We ran r2SCAN+U on Ca2InMoO6 (C2/m) and found that its nearest neighbours (Mo–O) is 1.91 Å, its nearest neighbours (In–O) is 2.11 Å and its nearest neighbours (Ca–O) is 2.35 Å.